Simulation summary

SiO<sub>2</sub> (amorphous, free surface OH: 1.4 nm⁻²), etch step (*O)SiF3 + HCl(g) → *OH + SiClF3(g) (HCl breaking the last Si-O back bond; once the site has reacted with 2 HF), at the Si that starts bonded to F at 1.56, F at 1.57, F at 1.58 and O at 1.59 Å, whose 1.59 Å bond breaks, 1.45 nm² cell by HSE06-D3(BJ)//r2SCAN+rVV10 (remark: r2SCAN+rVV10 missed its lab check on barriers; one patch of a glass that a learned potential made; one site of one small amorphous model; the surface is metastable, as it has a lower form) -> forward barrier from the adsorbed state 1.31 eV, ΔE‡ measured from the separated reactants 1.07 eV, transition-state energy relative to the adsorbed products 0.93 eV, effective barrier (largest energy rise from an earlier to a later state along the pathway, including desorption) 1.31 eV
otherwise pristine Si(001)-2×1 surface except for one Ge atom located just underneath the site, reaction SiH2Cl* → SiHCl* + H* (decomposition of an adsorbed fragment; the group's H moves to a surface Si atom that is three or more bonds from its site, and its Si atom bonds to a surface Si atom that is two bonds from its site) at the two atoms of one dimer (Si-SiH2Cl and Si-Cl), 2.36 nm² cell by RPBE//r2SCAN+rVV10 (remark: r2SCAN+rVV10 missed its lab check on barriers; a bare dimer is flat rather than buckled in some state; a spin crossing wasn't calculated; the reference surface relaxed to a lower form) -> energy barrier 1.07 eV